PtS2 (R-3m, No. 166) by r2SCAN+rVV10 => formation energy -0.43 eV per atom [experiment: PtS2 (hexagonal, P-3m1): formation enthalpy -110.9 kJ/mol (298 K)]
chalcopyrite CdSiAs2 (I-42d), temperature: 300, mass of: Si, mass: 56.0 by Boltzmann equation in r2SCAN+rVV10, with Si's mass set to 56 => share of the lattice thermal conductivity that is tunnelling between modes at 300 K by the Boltzmann equation in r2SCAN, with one element's mass changed 1.52 %, share of the heat-carrying phonons' scattering that is by four-phonon collisions at 300 K by the Boltzmann equation in r2SCAN, with one element's mass changed 14.3 %, free path beyond which half of the heat is carried at 300 K by the Boltzmann equation in r2SCAN, with one element's mass changed 209.4 nm, lattice thermal conductivity along a at 300 K by the Boltzmann equation in r2SCAN, with one element's mass changed 7.73 W/(m K), lattice thermal conductivity along b at 300 K by the Boltzmann equation in r2SCAN, with one element's mass changed 7.73 W/(m K), lattice thermal conductivity along c at 300 K by the Boltzmann equation in r2SCAN, with one element's mass changed 7.23 W/(m K)
Er2Na2B2SeO10 (P21/c, No. 14) by r2SCAN meta-GGA => shear modulus 53 GPa, Young's modulus 140 GPa
ZrHf5N6 (C2/m, No. 12) by r2SCAN meta-GGA => density 12.68 g/cm³, energy above competing phases 40 meV/atom, cohesive energy 7.46 eV/atom, states at Fermi level 0.29 per eV per atom